DFT results

crystal  case  method  remark  Ga-F distance at the transition state (a bond that the reaction forms) [Å]  N-H distance at the transition state (a bond that the reaction forms) [Å]  O-H distance at the transition state (a bond that the reaction forms) [Å]  F-H distance at the transition state (a bond that the reaction breaks) [Å]  N-H distance at the transition state (a bond that the reaction breaks) [Å]  O-Ga distance at the transition state (a bond that the reaction breaks) [Å]
GaAs (110) slab with every top Ga bonded to one OH and every top As to one H  etch step *Ga + *OH + HF(g) + NH3(g) → *Ga-F + H2O(g) + NH3(g) (HF turning OH into H2O, with NH3 as the proton's relay), 1.35 nm² cell  r2SCAN+rVV10  the surface is metastable, as it has a lower form  2.77  1.16  1.74  1.29  1.04  1.84